At the r2SCAN+rVV10 level, Cl4Mo3S7 in P2_1/c, monoclinic shows a volumetric mass density of 3.29 g/cm^3, an energy relative to competing phases of -2 meV atom⁻¹ and a cohesive energy (E_coh) of 4.07 eV per atom. According to r²SCAN, K2ZnGe2O6 in C2221 has an energy of the self-trapped hole level above the valence band maximum of 2.19 eV and an E_ST (hole) of 0.763 eV. At the r²SCAN level, LaMgTl intermetallic in P-62m, hexagonal shows a net spin moment of 0.00 Bohr magnetons per atom. At the r²SCAN level, silver metasilicate in P2_12_12_1, orthorhombic shows a formation energy per atom of -1.58 eV per atom.